[r2SCAN meta-GGA] inverse perovskite Ti3InN, Y replacing Ti, 1 in every 24 substituted: average nearest-neighbor distance at the 2-coordinate dopant site = 2.312 Å, ΔV_atom/V_atom = 2.721 %
[HSE06 hybrid DFT] SiO2 in C2/c, No. 15, Br replacing O (site 1 of 3), dopant: Br, 8.33%: average nearest-neighbor distance at the 2-coordinate dopant site = 2.559 Å, ΔV_atom/V_atom = 11.85 %
[r2SCAN meta-GGA] Sr2AlNbO6 in Fm-3m, No. 225, P replacing O, 1 in every 24 substituted: average nearest-neighbor distance at the 2-coordinate dopant site = 2.257 Å, ΔV_atom/V_atom = 4.697 %